Calculated properties

Crystal & Space group & System & Functional & Result \\
\hline
yttrium cobalt oxide (YCo3O6) & C2/m, no. 12 & electron transport & HSE06 + spin-orbit coupling & maximum PF/τ at 300 K 29 ×10¹⁰ W/(m K² s); maximum PF/τ at 600 K 60 ×10¹⁰ W/(m K² s); maximum PF/τ at 900 K 72 ×10¹⁰ W/(m K² s) \\
iron indium aluminum oxide (FeIn2AlO6) & R3, no. 146 & - & r2SCAN+U and HSE06 & position of the strongest infrared absorption band 480 cm-1; intensity of the strongest infrared line 2160 km/mol; total IR intensity 8464 km/mol; highest LO frequency of the IR-active modes 701 cm-1 \\